Computed values

scandium aluminum oxide (Sc3AlO6) (R3) by HSE06 -> theoretical minimum direct energy gap 6.462 eV
anti-K2NiF4-type Ca4P2O, under biaxial strain of +1.5% in the (110) plane by GLLB-SC -> m_e* 0.34 m0
Nb-Mo compound NbMo (Cmmm) by PBE -> mean atomic volume 16.7 Å³/atom
barium hafnium tin oxide (Ba3HfSn2O9) (P4/mmm), under biaxial strain of -1% in the (001) plane by HSE06@PBE -> theoretical minimum direct energy gap 3.563 eV
ordered Mg0.875Zn0.125Se (Cmmm) by r2SCAN -> m_e* 0.28 m0
Mn-Ir-Pd compound Mn2IrPd (C2/m), (001)-plane biaxial strain: +2%, cell clamped out of plane by PBE -> net spin moment 0.00 μ_B/atom
ordered Zn0.75Hg0.25Se (Pm), under biaxial strain of -1% in the (010) plane by HSE06@PBE -> theoretical minimum direct energy gap 1.567 eV
ordered Hf1.5Zr0.5N (Imma) by LDA (remark: doubtful: it includes the strain energy of another functional's geometry) -> energy relative to the Amm2 ordering 2.201 meV/atom
hafnium titanium nitride (HfTi2N3) (P2/m) by PBE+SOC -> heat of formation -1.67 eV atom⁻¹
potassium bismuth niobium oxide (K3BiNb2O9) (P4mm), (001)-plane biaxial strain: +3.6%, cell clamped out of plane by PBE -> mean distance to the closest neighbouring atom 2.223 angstrom, shortest Nb–X distance (X in the first shell) 1.916 angstrom, longest Nb bond length in the first coordination shell 2.125 angstrom
Cs2PtCl3F3 (Fmm2) by r2SCAN -> lattice parameter b 10.36 angstrom, cell length c 9.882 angstrom, ρ 4.392 g cm⁻³, mean distance to the closest neighbouring atom 2.399 angstrom
lanthanum gadolinium sulfide (LaGd3S6) (P3m1) by PBE -> ρ 5.367 g cm⁻³, mean distance to the closest neighbouring atom 2.793 angstrom, lattice parameter along the a axis 4.486 angstrom, cell length c 14.25 angstrom, average first-shell bond length around the S site 3.026 angstrom
ordered ZnSe0.5Te0.5 (Pm), under biaxial strain of -2.25% in the (001) plane by PBEsol -> directionally averaged hole effective mass (harmonic mean) 0.203 m0, strain energy E_s 10.30 meV/atom, average in-plane stress (tensile positive) -2.823 GPa
Cu3Au-type Pt3Zn by MACE-MPA-0 (machine-learned potential) -> polycrystalline longitudinal sound velocity 4.020 km s⁻¹, v_t (polycrystal) 1.913 km s⁻¹, Debye temperature (elastic) 259.0 K
SiO2 (Cc), -1.2% axial strain in the [010] direction by rev-vdW-DF2 -> strain energy E_s 0.499 meV/atom, stress along the uniaxial loading direction (positive for tension) -0.491 GPa
NaNbN2 (R-3m), +1% biaxial strain in the (0001) plane by PBEsol -> theoretical bandgap 1.06 eV